First-principles data

- Sr2GaTaO6 in C2/m, at 300 K: r²SCAN lattice thermal conductivity along the a axis within a single 100 nm grain 3.9 W/(m·K), lattice contribution to the thermal conductivity along b within one grain of size 100 nm 4.1 W/(m·K), c-axis κ_ph within one 100 nm crystallite 4.3 W/(m·K)
- CaF6Ni in R-3, 300 K: r2SCAN+U lattice thermal conductivity along the a axis within a single 100 nm grain 1.2 W/(m·K), lattice contribution to the thermal conductivity along b within one grain of size 100 nm 1.2 W/(m·K), c-axis κ_ph within one 100 nm crystallite 1.5 W/(m·K)
- BaGeSiS4 in P21/m, at 600 K: r2SCAN+rVV10 lattice thermal conductivity along the a axis within a single 100 nm grain 0.73 W/(m·K), lattice contribution to the thermal conductivity along b within one grain of size 100 nm 1.3 W/(m·K), c-axis κ_ph within one 100 nm crystallite 0.57 W/(m·K)
- AgGeP3Si in Cm, 300 K: r²SCAN lattice thermal conductivity along the a axis within a single 100 nm grain 2.7 W/(m·K), lattice contribution to the thermal conductivity along b within one grain of size 100 nm 8.1 W/(m·K), c-axis κ_ph within one 100 nm crystallite 2.7 W/(m·K)
- CaSeSrTe in R3m, 300 K: r2SCAN+rVV10 lattice thermal conductivity along the a axis within a single 100 nm grain 3.8 W/(m·K), lattice contribution to the thermal conductivity along b within one grain of size 100 nm 3.8 W/(m·K), c-axis κ_ph within one 100 nm crystallite 4.0 W/(m·K)
- SrAl2Se4 in Cccm, at 300 K: r2SCAN+rVV10 lattice thermal conductivity along the a axis within a single 100 nm grain 3.1 W/(m·K), lattice contribution to the thermal conductivity along b within one grain of size 100 nm 1.5 W/(m·K), c-axis κ_ph within one 100 nm crystallite 1.2 W/(m·K)
- BeLi2S4Si in I-4, 300 K: r²SCAN lattice thermal conductivity along the a axis within a single 100 nm grain 8.2 W/(m·K), lattice contribution to the thermal conductivity along b within one grain of size 100 nm 8.2 W/(m·K), c-axis κ_ph within one 100 nm crystallite 8.7 W/(m·K)
- scandium(III) selenide in R-3m, 300 K: r2SCAN+rVV10 lattice thermal conductivity along the a axis within a single 100 nm grain 5.3 W/(m·K), lattice contribution to the thermal conductivity along b within one grain of size 100 nm 5.3 W/(m·K), c-axis κ_ph within one 100 nm crystallite 0.68 W/(m·K)
- AuO3Sb in C2/m, 600 K: r²SCAN lattice thermal conductivity along the a axis within a single 100 nm grain 5.0 W/(m·K), lattice contribution to the thermal conductivity along b within one grain of size 100 nm 3.5 W/(m·K), c-axis κ_ph within one 100 nm crystallite 4.8 W/(m·K)
- AgBaBiSe3 in P21/m, 300 K: r2SCAN+rVV10 lattice thermal conductivity along the a axis within a single 100 nm grain 0.53 W/(m·K), lattice contribution to the thermal conductivity along b within one grain of size 100 nm 0.99 W/(m·K), c-axis κ_ph within one 100 nm crystallite 0.57 W/(m·K)
- BCa3N3 in P63/m, 300 K: r²SCAN lattice thermal conductivity along the a axis within a single 100 nm grain 4.9 W/(m·K), lattice contribution to the thermal conductivity along b within one grain of size 100 nm 4.9 W/(m·K), c-axis κ_ph within one 100 nm crystallite 7.0 W/(m·K)
- Sr2Mn3(HPO4)2(PO4)2 in P21/c, at 300 K: r2SCAN+U lattice thermal conductivity along the a axis within a single 100 nm grain 1.0 W/(m·K), lattice contribution to the thermal conductivity along b within one grain of size 100 nm 0.87 W/(m·K), c-axis κ_ph within one 100 nm crystallite 1.3 W/(m·K)